DFT results

formula	symmetry	case	functional	remark	calculated E$_{g}$ [eV]	expt.
Ba$_{2}$SbVO$_{6}$	#6	-	PBE	-	0.0	-
ordered Cd$_{0.5}$Hg$_{0.5}$S	#115	-	PBE0@PBE	-	1.9	-
CsGaO$_{2}$	#227	P = 15 GPa	PBEsol	-	4.3	-
Zr4Cr3N7	C2/m	-	r2SCAN+rVV10	-	0.0	-
ScPb2BiO6	Fm-3m	-	HSEsol	-	3.5	-
ordered InP$_{0.5}$As$_{0.5}$	#115	-1% (100) biaxial strain	B3PW91	-	1.3	-
Co$_{2}$PtPd	#99	-	r2SCAN+rVV10	-	0.0	-
InGaO$_{3}$	#8	-0.8% (010) biaxial strain	PBEsol	-	1.5	unstrained InGaO3 (β-Ga2O3 type, C2/m): band gap = 3.3 eV (approximate)
InB$_{2}$P$_{3}$	#44	-	PBE	doubtful: so small a gap may close between the k-points	0.0	-
SnGeSi2O8	P3	at 4 GPa	r2SCAN	-	3.7	-
ZrSn$_{3}$S$_{8}$	#12	uniaxial strain ∥ [010]: -0.5%	optB88-vdW	doubtful: the k-points may have missed a band edge, or a crossing of bands	0.0	-
LuYO2F2	R3m	-	HSE06	-	6.9	-
ordered Ba$_{0.5}$Sr$_{0.5}$HfO$_{3}$	#44	P = 20 GPa	HSE06+D3(BJ)-ATM	-	5.7	-
Mg$_{6}$S$_{3}$Se$_{2}$Te	#156	-	PBE	-	1.4	-
PtPdSi$_{2}$	#31	uniaxial strain ∥ [100]: -2%	PBEsol	-	0.0	-
ZnAl$_{2}$O$_{4}$ spinel	-	+3% (001) biaxial strain	revPBE	-	3.7	-
BaCrO$_{3}$	#221	in the BaMoO$_{3}$ lattice	HSE06	-	0.0	-
TaVNb$_{2}$S$_{10}$	#8	-	PBE0	doubtful: the run may have ended in a false, metastable or unconverged electronic or spin state	0.0	-
HfTi3CN3	Amm2	on the lattice of HfZr3CN3	rVV10	-	0.0	-
GaBO2S	Ima2	-	rSCAN	-	2.1	-
ordered CdS$_{0.6}$Se$_{0.4}$	#119	-	LDA	-	0.6	-
WMoS4	-	sheet	HSE06@PBE	-	2.3	-
VCoSi	Pnma	-	RPBE	-	0.0	-
ordered Ba$_{0.5}$Sr$_{0.5}$NbO$_{3}$	#123	P = 20 GPa	WC	-	0.0	-